Simulation summary

GaS (R-3m), freestanding sheet, 2 layers thick | PBE+D3(BJ) | cleavage energy Ecl 0.31 J/m²